| crystal | case | theory | result |
|---|---|---|---|
| gaseous AsEt | name: ethylarsenic | ωB97M-V//ωB97X-D3(BJ) | As 4p share of the orbital emptied by vertical ionization 94 %; H 1s share of the orbital emptied by vertical ionization 4 %; root-mean-square radius of the orbital emptied by vertical ionization 1.6 Å |
| gaseous BMe3(AsH3) | name: (arsine)trimethylboron | ωB97M-V//ωB97X-D3(BJ) | As 4p share of the orbital emptied by vertical ionization 58 %; As 4s share of the orbital emptied by vertical ionization 13 %; H 1s share of the orbital emptied by vertical ionization 13 %; C 2p share of the orbital emptied by vertical ionization 10 %; root-mean-square radius of the orbital emptied by vertical ionization 2.0 Å |
| gaseous AsMe3 | name: trimethylarsine | ωB97M-V//ωB97X-D3(BJ) | As 4p share of the orbital emptied by vertical ionization 61 %; C 2p share of the orbital emptied by vertical ionization 14 %; As 4s share of the orbital emptied by vertical ionization 14 %; H 1s share of the orbital emptied by vertical ionization 10 %; root-mean-square radius of the orbital emptied by vertical ionization 1.7 Å |
| gaseous As(tBu)Cl2 | name: (tert-butyl)dichloroarsine | ωB97M-V//ωB97X-D3(BJ) | As 4p share of the orbital emptied by vertical ionization 36 %; Cl 3p share of the orbital emptied by vertical ionization 25 %; C 2p share of the orbital emptied by vertical ionization 24 %; As 4s share of the orbital emptied by vertical ionization 7 %; H 1s share of the orbital emptied by vertical ionization 6 %; root-mean-square radius of the orbital emptied by vertical ionization 2.1 Å |
| gaseous AsMe2(iPr) | name: isopropyldimethylarsine | ωB97M-V//ωB97X-D3(BJ) | As 4p share of the orbital emptied by vertical ionization 60 %; C 2p share of the orbital emptied by vertical ionization 16 %; As 4s share of the orbital emptied by vertical ionization 12 %; H 1s share of the orbital emptied by vertical ionization 10 %; root-mean-square radius of the orbital emptied by vertical ionization 1.8 Å |
| gaseous AsBr2 | name: arsenic dibromide | ωB97M-V//ωB97X-D3(BJ) | As 4p share of the orbital emptied by vertical ionization 71 %; Br 4p share of the orbital emptied by vertical ionization 28 %; root-mean-square radius of the orbital emptied by vertical ionization 1.8 Å |
| gaseous AsH2(OSiMe3) | name: (trimethylsiloxy)arsine | ωB97M-V//ωB97X-D3(BJ) | As 4p share of the orbital emptied by vertical ionization 42 %; O 2p share of the orbital emptied by vertical ionization 22 %; H 1s share of the orbital emptied by vertical ionization 14 %; As 4s share of the orbital emptied by vertical ionization 11 %; C 2p share of the orbital emptied by vertical ionization 7 %; root-mean-square radius of the orbital emptied by vertical ionization 1.9 Å |
| gaseous AsH(tBu) | name: (tert-butyl)hydridoarsenic | ωB97M-V//ωB97X-D3(BJ) | As 4p share of the orbital emptied by vertical ionization 95 %; root-mean-square radius of the orbital emptied by vertical ionization 1.6 Å |
| gaseous As(tBu) | name: (tert-butyl)arsenic | ωB97M-V//ωB97X-D3(BJ) | As 4p share of the orbital emptied by vertical ionization 95 %; root-mean-square radius of the orbital emptied by vertical ionization 1.6 Å |